crystal  space group  system  theory  remark  surface energy [J/m²]  experiment
α-Al2O3  R-3c  (0001) surface, 4.4 Å film  PBEsol+D3(BJ)  doubtful: it includes the strain energy of another functional's geometry  2.2  Al2O3 (R-3c): mean surface energy 1 J/m² (from equilibrium with liquid nickel, sessile drop)